r²SCAN gives an In atom (bonded to 6 O at 2.08 to 2.24 Å) in amorphous In-Ga-Zn-O (In:Ga:Zn = 4:2:3) (quenched structure 5, no defects) (remark: such values missed their lab check, which had only other elements; a learned potential made the glass) a ¹¹⁵In NMR quadrupolar coupling parameter C_Q of -230 MHz and a quadrupolar asymmetry parameter ηQ of 0.42.
r2SCAN+rVV10//rev-vdW-DF2 gives the reaction Ni(dmap)2(g) + 2 SiH2I2(g) → NiSi2(s) + 2 CH3N(CH3)CH2C(CH3)O(g) + H2(g) + 4 HI(g) (dmap: 1-dimethylamino-2-propoxide) (remark: this method missed its lab check, putting depositions too far uphill) a reaction energy without zero-point or thermal corrections of 2.77 eV, a reaction free energy at 200 °C with each gas at 1 bar of -0.70 eV, a reaction free energy at 300 °C with each gas at 1 bar of -1.32 eV and a reaction free energy at 400 °C with each gas at 1 bar of -1.94 eV.
r2SCAN+rVV10 predicts that Ta(NtBu)(NEt2)3 adsorbed on bare Co(0001) (0.68 intact molecules per nm²) (remark: this method missed its lab check; partly dissociated, with a bond stretched by over 18%) has an adsorption energy (negative if bound) of -2.07 eV.
PBE0-D3(BJ)/SMD//B3LYP-D4 gives H3PO4-mediated aqueous Si–O bond hydrolysis in the Si(NHSiH3)2(OH)-OSiH3 cluster model of SiO_xN_y (microsolvated by 3 extra waters, 1 mol/L etchant, associative route) (remark: this method missed its lab check) a G_rel of the product complex (25 °C, reference: infinitely separated reactants) of 27.9 kJ mol⁻¹.
harmonic transition-state theory on optB88-vdW//rev-vdW-DF2 gives the F-transfer step from adsorbed MoOF to the Mo(321) surface, MoOF* → MoO* + F* (remark: the same calculation in rev-vdW-DF2 missed its lab check on barriers) a log10 of the forward rate constant in s⁻¹ at 200 °C of 8.3, a log10 of the forward rate constant in s⁻¹ at 300 °C of 9.1, a log10 of the forward rate constant in s⁻¹ at 400 °C of 9.7 and a log10 of the reverse rate coefficient in s⁻¹ per surface site at 300 °C, for unit coverages of the reacting species of 4.7.
r2SCAN+rVV10 on rev-vdW-DF2 geometries predicts that an ordered monolayer of the sulfonic acid C8H18O3S (R-SO3H → RSO3* + ½ H2, R = octyl) on bare Ru(0001) (3.97 molecules per nm², 1 per cell) (remark: this kind of calculation missed its lab check; such changes were mostly too negative) has a Φ_coated − Φ_uncoated of -2.91 eV.
r2SCAN ΔSCF on r2SCAN+rVV10 geometries predicts that a Cl atom (in Cl3MoO; bonded to Mo, and to Cu of the surface; one of 2 alike) of the adsorbed product of the step MoOCl4 → MoOCl3* + Cl* on bare (111)-oriented copper surface (surface coverage 1.14 nm⁻²) (remark: its lab check passed, but had no case like this; may be in another magnetic state; the product may have lower forms) has an EB(Cl 2p3/2) (EF = 0, calibrated to one experimental line) of 198.26 eV.
transition-state theory on ωB97M-V//r2SCAN+rVV10 gives the reaction O-H* + Hf(OtBu)4 → O-Hf(OtBu)3* + tBuOH (Hf(OtBu)4 = tetrakis(tert-butoxo)hafnium) on amorphous HfO2 with 6.7 OH/nm² (supercell area 2.39 nm², p_gas = 10 Pa) (remark: r2SCAN+rVV10 missed its lab check on sticking probabilities; one patch of a glass that a learned potential made) an Arrhenius activation energy of the reaction from the adsorbed state at 250 °C of 0.47 eV, a log10 of the rate constant from the adsorbed state in s⁻¹ at 250 °C of 8.8 and a log10 of the reactive sticking coefficient at 250 °C of 0.0.
LAK + Landauer transport gives the MnP-type NiSi(010) / about 10 Å of melt-quenched TaN / MnP-type NiSi(010) junction (lowest total energy among 3 small samples, stack order bottom → top, close-packed rows aligned parallel) (remark: the same calculation in r2SCAN missed its lab check on sharp joins of pure metals; a learned potential made the glass) a Sharvin-corrected specific resistance of 5.85 fΩ m², a mean electron reflectivity of 76.7 % and a Landauer conductance per unit cross-sectional area of 0.1311 ×10¹⁵ S/m².
rev-vdW-DF2 gives the band of the bend of GeH bonded to three Si (2 modes per cell) at the reacting site before the step Cl* + H* → HCl(g) (at neighbouring atoms of two dimers in one row (Si-Cl and Ge-H)) on otherwise clean Si(001)-(2×1) surface (cell area 2.4 nm²) (remark: not checked against measurements) an infrared band strength per cell for out-of-plane polarisation of 0.1 km/mol.
r2SCAN+rVV10//rev-vdW-DF2 predicts that SiH2OH adsorbate on the silicon-terminated (112) face of tetragonal-phase MoSi2 (remark: the same calculation in rev-vdW-DF2 missed its lab check) has a formation energy w.r.t. H2O(g) + SiH4(g) + H2(g) of -1.79 eV.
RPBE//r2SCAN+rVV10 gives the reaction Zr* + SnCl4(g) → [1 Sn in Zr's place]* + ZrCl4(g) at a top Zr atom (originally bonded to 6 O) on clean m-ZrO2(-111) (1.33 nm² surface cell) (remark: not checked against measurements) a ΔE_conv of 1.68 eV.
ωB97M-V//ωB97X-D3(BJ) gives AsOF⁺ → O⁺ + AsF in the gas phase (remark: not checked against measurements) an E_diss at 0 K of 8.02 eV.
HSE06 gives an interstitial O2 molecule in amorphous In-Zn oxide (In:Zn = 1:1) (at a site beside a void where it rests at charge 0 as a triplet O2 molecule, with O bonded to In at 2.39 Å, and O bonded to In at 2.64 Å, Fermi level at the conduction band minimum, against O2 gas) (remark: a learned potential made the glass; not checked against measurements, and a related check on crystals missed; without dispersion; one site in one model) an energy required to form the defect in charge state 0 of 1.67 eV, an energy required to form the defect in charge state -1 of 1.05 eV and an energy required to form the defect in charge state -2 of 0.67 eV.
HSEsol predicts that the (F_O–Mg_In) defect complex in bixbyite indium sesquioxide (No. 206) (lowest formation energy configuration for each q) (remark: the supercell may bias an open shell's anisotropy; not checked against measurements) has a lowest eigenvalue of the elastic dipole tensor in charge state +1, with the Fermi level at the VBM (positive for lattice expansion) of -3.5 eV, an intermediate principal component of the defect elastic dipole in charge state +1, Fermi energy at the valence-band maximum, positive for a defect that expands the host of -2.4 eV and a largest elastic dipole eigenvalue at charge +1, Fermi energy at the valence-band maximum (positive if the lattice expands) of -0.4 eV.
PBEsol ΔSCF on r2SCAN geometries gives a Si_La center in hexagonal lanthanum(III) oxide (No. 164) (charge -1, atom: Si with 3 O at 1.72 to 1.82 Å, part of the defect) (remark: such values missed their lab check; the frozen core may make Si's shifts 10 to 20% too large) a Si 2p XPS chemical shift vs. Si on the La site (q = +1) of -1.43 eV.